Calculated properties

* a-In-Zn-O (cation ratio In:Zn = 2:1), O atom (bonded to 1 In and 2 Zn; 3.16 Å from the defect) at an O vacancy holding one H (charge +1; as H on metal; the missing O was bonded to 3 In and 1 Zn; nearest metals In at 2.0 Å, Zn at 2.2 Å, In at 2.2 Å, In at 2.7 Å and Zn at 3.3 Å): HSE06 on r2SCAN geometries (remark: such values missed their lab check; a learned potential made the glass) quadrupole coupling C_Q of ¹⁷O -2.08 MHz
* a-Ga-Zn-O (cation ratio Ga:Zn = 1:2), O atom (bonded to 1 Ga and 3 Zn; 2.93 Å from the defect) at interstitial H (charge -1; as H on metal; nearest metals Ga at 1.6 Å, Ga at 2.4 Å, Zn at 3.0 Å, Zn at 3.2 Å and Zn at 3.3 Å): DFT (r2SCAN) (remark: such values missed their lab check; a learned potential made the glass; usually not the lowest form at this charge; includes a lasting rearrangement of the glass) quadrupole coupling C_Q of ¹⁷O -1.31 MHz, field-gradient asymmetry η 0.87
* amorphous InGaZnO_x (In/Ga/Zn molar ratio 1/3/2), O atom (bonded to 3 Ga; 3.20 Å from the defect) at interstitial H (charge +1; as a hydroxyl; nearest metals Ga at 2.5 Å, Ga at 2.5 Å, Ga at 3.3 Å, Zn at 3.4 Å and Ga at 3.5 Å): DFT (r2SCAN) (remark: such values missed their lab check; a learned potential made the glass) quadrupole coupling C_Q of ¹⁷O 5.88 MHz, field-gradient asymmetry η 0.29
* amorphous InGaZnO_x (In/Ga/Zn molar ratio 2/3/1), O atom (bonded to 1 In and 2 Ga; 2.91 Å from the defect) at interstitial H (charge +1; as a hydroxyl; nearest metals Ga at 2.4 Å, Ga at 2.5 Å, Ga at 3.2 Å, Ga at 3.2 Å and In at 3.5 Å): DFT (r2SCAN) (remark: such values missed their lab check; a learned potential made the glass; includes a lasting rearrangement of the glass; the sign means little, as η is near 1) quadrupole coupling C_Q of ¹⁷O 3.22 MHz, field-gradient asymmetry η 0.95
* a-Ga-Zn-O (cation ratio Ga:Zn = 1:5), O atom (bonded to 2 Ga and 1 Zn; 3.11 Å from the defect) at interstitial H (charge -1; as H on metal; nearest metals Zn at 1.6 Å, Zn at 1.7 Å, Zn at 2.5 Å, Zn at 3.0 Å and Ga at 3.0 Å): DFT (r2SCAN) (remark: such values missed their lab check; a learned potential made the glass; usually not the lowest form at this charge; includes a lasting rearrangement of the glass) quadrupole coupling C_Q of ¹⁷O 5.04 MHz, field-gradient asymmetry η 0.30
* a-Ga-Zn-O (cation ratio Ga:Zn = 1:1), O atom (bonded to 2 Ga and 1 Zn; 3.47 Å from the defect) at interstitial H (charge -1; as H on metal; nearest metals Zn at 1.6 Å, Ga at 1.8 Å, Zn at 2.4 Å, Ga at 3.0 Å and Zn at 3.1 Å): HSE06 on r2SCAN geometries (remark: such values missed their lab check; a learned potential made the glass; usually not the lowest form at this charge) quadrupole coupling C_Q of ¹⁷O 5.53 MHz
* a-In-Zn-O (cation ratio In:Zn = 1:3), O atom (neighbours Zn at 2.00 Å (which has 4 O), Zn at 2.00 Å (4 O), Zn at 2.09 Å (4 O), In at 2.16 Å (5 O); 3.21 Å from the defect) at an O vacancy (charge 0; the missing O was bonded to 2 In and 2 Zn; nearest metals In at 1.5 Å, In at 2.0 Å, Zn at 2.5 Å, Zn at 2.9 Å and Zn at 3.0 Å): LAK on r2SCAN geometries (remark: such values missed their lab check; a learned potential made the glass; includes a lasting rearrangement of the glass) quadrupole coupling C_Q of ¹⁷O 2.49 MHz, field-gradient asymmetry η 0.10
* amorphous In2O3, O atom (bonded to 4 In; 3.36 Å from the defect) at interstitial H (charge -1; as a hydroxyl; nearest metals In at 2.5 Å, In at 2.6 Å, In at 2.7 Å, In at 2.9 Å and In at 3.0 Å): DFT (r2SCAN) (remark: such values missed their lab check; a learned potential made the glass; it may ionize in a larger cell; metals trap two of the electrons, and in HSE06 such forms are almost never as stable as charge +1) quadrupole coupling C_Q of ¹⁷O 2.36 MHz, field-gradient asymmetry η 0.56
* amorphous In-Ga-Zn oxide (In:Ga:Zn = 2:1:3), O atom (bonded to 3 In; 2.97 Å from the defect) at an O vacancy (charge +2; the missing O was bonded to 3 In and 1 Ga; nearest metals In at 2.2 Å, In at 2.3 Å, In at 2.5 Å, Ga at 2.6 Å and Ga at 3.1 Å): HSE06 on r2SCAN geometries (remark: such values missed their lab check; a learned potential made the glass) quadrupole coupling C_Q of ¹⁷O 5.51 MHz
* a-In-Ga-O (cation ratio In:Ga = 1:5), O atom (bonded to 3 Ga; 3.19 Å from the defect) at an O vacancy (charge +2; the missing O was bonded to 3 Ga; nearest metals Ga at 1.9 Å, Ga at 1.9 Å, Ga at 2.0 Å, Ga at 3.5 Å and Ga at 3.6 Å): HSE06 on r2SCAN geometries (remark: such values missed their lab check; a learned potential made the glass) quadrupole coupling C_Q of ¹⁷O 6.92 MHz
* amorphous InGaZnO_x (In/Ga/Zn molar ratio 1/1/4), O atom (bonded to 2 In and 2 Zn; 3.36 Å from the defect) at an O vacancy (charge +2; the missing O was bonded to 1 In and 2 Zn; nearest metals Zn at 1.9 Å, Zn at 2.2 Å, Zn at 2.6 Å, In at 3.0 Å and In at 3.4 Å): LAK on r2SCAN geometries (remark: such values missed their lab check; a learned potential made the glass) quadrupole coupling C_Q of ¹⁷O -2.25 MHz
* amorphous In-Ga-Zn oxide (In:Ga:Zn = 1:1:2), O atom (bonded to 2 In and 2 Zn; 3.33 Å from the defect) at an O vacancy (charge +2; the missing O was bonded to 4 Zn; nearest metals Zn at 2.2 Å, Zn at 2.5 Å, Zn at 2.6 Å, Ga at 3.3 Å and Ga at 3.6 Å): LAK on r2SCAN geometries (remark: such values missed their lab check; a learned potential made the glass) quadrupole coupling C_Q of ¹⁷O -2.25 MHz
* a-In-Ga-O (cation ratio In:Ga = 3:1), O atom (of a hydroxyl; neighbours In at 2.29 Å (which has 6 O), In at 2.40 Å (6 O), In at 2.44 Å (6 O); H at 0.981 Å; 0.98 Å from the defect) at interstitial H (charge +1; as a hydroxyl; nearest metals In at 2.5 Å, In at 2.7 Å, In at 2.9 Å, In at 3.2 Å and In at 3.3 Å): LAK on r2SCAN geometries (remark: such values missed their lab check; a learned potential made the glass) quadrupole coupling C_Q of ¹⁷O -5.81 MHz, field-gradient asymmetry η 0.47
* amorphous InGaZnO_x (In/Ga/Zn molar ratio 3/2/1), O atom (bonded to 2 In and 1 Ga; 3.22 Å from the defect) at interstitial H (charge +1; as a hydroxyl; nearest metals Ga at 2.4 Å, Ga at 2.6 Å, Ga at 2.6 Å, In at 2.6 Å and In at 2.9 Å): LAK on r2SCAN geometries (remark: such values missed their lab check; a learned potential made the glass) quadrupole coupling C_Q of ¹⁷O 4.48 MHz
* amorphous Ga2O3, O atom (bonded to 3 Ga at 1.85 Å), defect-free, quenched sample 6: LAK on r2SCAN geometries (remark: such values missed their lab check; a learned potential made the glass) quadrupole coupling C_Q of ¹⁷O 5.14 MHz
* amorphous In-Zn oxide (In:Zn = 1:2), O atom (bonded to 1 In and 3 Zn; 3.37 Å from the defect) at an O vacancy holding two H (charge 0; as two H on metals; the missing O was bonded to 2 In and 2 Zn; nearest metals In at 2.1 Å, Zn at 2.2 Å, Zn at 2.4 Å, In at 2.8 Å and Zn at 3.0 Å): HSE06 on r2SCAN geometries (remark: such values missed their lab check; a learned potential made the glass; includes a lasting rearrangement of the glass) quadrupole coupling C_Q of ¹⁷O 3.58 MHz